DFT results

formula & space group & lab value & method & ΔEf [eV per atom] \\
\hline
AuCr(SO4)2 & C2/m, no. 12 & - & r2SCAN+U & -1.46 \\
K3CuSn4 & Pmmn & - & r2SCAN & -0.28 \\
Cu2MnSnSe2S2 & C2, no. 5 & - & r2SCAN & -0.55 \\
Ni21Al2B6 & Fm-3m & - & r2SCAN & -0.34 \\
Li3TaO4 & C2/m, no. 12 & - & r2SCAN & -2.65 \\
Sc2PtSb & Amm2 & - & r2SCAN & -1.14 \\
Sc2Ta4In3C3 & C2/c, no. 15 & - & r2SCAN & -0.62 \\
BaPtCl6 & R-3m, no. 166 & BaPtCl6 (phase not stated): formation enthalpy -284.9 kcal/mol (298 K) & r2SCAN+rVV10 & -1.56 \\
Gd5O4(SeO3)2Br3 & C2/m, no. 12 & - & r2SCAN & -2.69 \\
Fe8Sn2B3 & Pmmn, no. 59 & - & r2SCAN & -0.04 \\
TiCoSi & Pnma, no. 62 & - & r2SCAN & -0.76 \\
Nd(IO3)3 & P21/c, no. 14 & Nd(IO3)3 (phase not stated): formation enthalpy -1389 kJ/mol (298.15 K) & r2SCAN & -1.05 \\
Sr2CuAtO6 & I4/m & - & r2SCAN+U & -1.70 \\
Sr2Al7Ge & P4mm, no. 99 & - & r2SCAN & -0.28 \\
Hf2ZrP2 & P4/mbm & - & r2SCAN & -1.22 \\
C11H14N4O5 & P-1, no. 2 & - & r2SCAN+rVV10 & -0.42 \\
Au6Sn2Bi & C2/c, no. 15 & - & r2SCAN & 0.00 \\
RbCoTiSe3 & P21/m & - & r2SCAN & -1.11 \\
BaCu4P2 & R-3m, no. 166 & - & r2SCAN & -0.44 \\
Rb4K3O2I3 & Immm, no. 71 & - & r2SCAN+rVV10 & -1.47 \\
Mg5Zn2 & C2/c, no. 15 & - & r2SCAN & -0.03 \\
Fe3O2(BO3) ludwigite & Pnma, no. 62 & - & r2SCAN+U & -1.91 \\
FrLi3Po2 & C2/m, no. 12 & - & r2SCAN+rVV10 & -1.01 \\
MgZr3PdPt2Al2 & Amm2, no. 38 & - & r2SCAN & -0.93 \\